CO2 [P42/mnm], at 1.5 GPa; DD-r2SCANH; computed band gap: 11.69 eV